First-principles data

trigonal CsAu3S2 in P-3m1, trigonal
functional: HSE06
calculated direct band gap: 2.70 eV

monoclinic NaLuO2 in C2/m, monoclinic
functional: r2SCAN
density: 7.47 g/cm³
formation energy with respect to competing phases: -140 meV atom⁻¹
cohesion energy: 5.83 eV/atom